First-principles data

[r2SCAN] Nb3Ru2Cu (P4/mmm): V/N = 15 Å³/atom